First-principles data

ordered In₀.₅Ga₀.₅As₀.₂₅Sb₀.₇₅(112̄0) surface (P3m1), film 8.8 angstroms in thickness
functional: r2SCAN
conduction band minimum below the vacuum level: 3.79 eV